Simulation summary

hafnium(IV) sulfide in Pa3̄, cubic by LDA (VWN) (remark: doubtful: it includes the strain energy of another functional's geometry) => energy difference ΔE with respect to the octahedral 1T phase 251.6 meV/atom